3C-carborundum, vanadium replacing Si, defect charge of +1 by hybrid DFT (HSE06) (remark: from a small supercell, whose images affect the defect strongly) -> radial distance R of the 4 nearest C atoms from V 1.91 angstrom, V–C bond-stretching stiffness for each of the 4 C atoms closest to V 13.1 eV/Å²